Computed values

bare (0001)-oriented ruthenium surface, reacted AsH3 (split into As (on Ru) and 3 × H (on Ru)), adsorption density 0.99 nm⁻²; r²SCAN on r²SCAN+rVV10 geometries (remark: other products may be lower); work function with the adsorbate: 5.04 eV